Computed values

- Tl2CS3(11-1) surface in C2/c, outermost layer S, subsurface TlS, from the bulk band edges: hybrid DFT (HSE06) electron affinity 3.5 eV
- LiAlSi2O6 in C2/c, B on Si's site: hybrid DFT (HSE06) transition level above valence band (+2/+1) 0.56 eV, transition level below conduction band (+2/+1) 6.98 eV, transition level above valence band (+1/0) 0.80 eV, transition level below conduction band (+1/0) 6.74 eV, transition level above valence band (0/-1) 1.63 eV, transition level below conduction band (0/-1) 5.91 eV
- Bi2TeO6 in P21/c, interstitial H, in equilibrium with the phases into which the crystal would decompose: r2SCAN with HSE06 band edges (remark: further charges may be stable) formation energy with Fermi level at valence band top (charge +1) -1.38 eV, formation energy with Fermi level at valence band top (charge 0) 2.27 eV, formation energy with Fermi level at valence band top (charge -1) 4.94 eV
- Ta2CoAl3 in R-3m, (0001) surface, ending in 3 Al over Ta: DFT (r2SCAN) work function 4.6 eV
- Ti2HfN2 in Immm: DFT (r2SCAN) formation energy -1.7 eV/atom
- AlYF6 in Fm-3m, self-trapped electron polaron: DFT (r2SCAN) trapping energy 0.46 eV, level below conduction band 1.97 eV, distortion energy 1.51 eV
- D022 Mn3Ge(101) surface, outermost layer Mn, subsurface Ge: DFT (r2SCAN) work function 3.3 eV
- BiBaBS4 in C2/m, H at an interstitial site (H_i), in the growth that favours it most: r2SCAN with HSE06 band edges formation energy with Fermi level at valence band top (charge +1) -0.59 eV, formation energy with Fermi level at valence band top (charge -1) 2.90 eV
- polar orthorhombic HfO2 in Pca21, Sc substituting for Hf complexed with Ta substituting for Hf (Sc_Hf–Ta_Hf): hybrid DFT (HSE06) metastable transition level above valence band (-2/-3) 5.48 eV, metastable transition level below conduction band (-2/-3) 0.61 eV
- theta-Al2O3 in C2/m, F substituting for O complexed with Ga substituting for Al (F_O–Ga_Al): hybrid DFT (HSE06) metastable transition level above valence band (+1/0) 5.42 eV, metastable transition level below conduction band (+1/0) 1.15 eV, metastable transition level above valence band (0/-1) 4.96 eV, metastable transition level below conduction band (0/-1) 1.61 eV
- Ga2Sr2S5(100) surface in Pbca, outermost layer a half-occupied layer of Sr2S2, subsurface S: DFT (r2SCAN) surface energy 0.5 J/m2
- Ta2Co in I4/mcm, Co and Ta on each other's sites, charge: 0: DFT (r2SCAN) energy to exchange two nearby atoms 2.90 eV
- Ga2MgSiN4 in I-42m, Li substituting for Mg (Li_Mg): DD-RSH-CAM (remark: further charges may be stable) transition level above valence band (0/-1) 1.43 eV, transition level below conduction band (0/-1) 3.40 eV
- low quartz (SiO2), N substituting for O complexed with H at an interstitial site (N_O–H_i): hybrid DFT (HSE06) binding energy (positive if they attract) (N_O(0) + H_i(+1) → N_O–H_i(+1)) 1.15 eV, binding energy (positive if they attract) (N_O(-1) + H_i(+1) → N_O–H_i(0)) 3.70 eV
- Sb1.75Rh0.25Se3 in P1, random alloy: r2SCAN+rVV10 (remark: The cell didn't keep the structure that is given, since its atoms moved up to 1.3 Å from their sites, so its values are those of a distorted form) volume 27 Å³/atom
- Zn2Mg5(20-1) surface in C2/c, outermost layer MgZn, subsurface Mg: DFT (r2SCAN) work function 3.7 eV